First-principles data

With PBEsol, we obtain for MoWTaP3 (Cm, monoclinic) a DOS within ~0.4 eV of EF of 0.443 states/eV per atom.
With GLLB-SC, we obtain for ZrHfSe4 (C2/m, monoclinic) a theoretical band gap of 0.71 eV.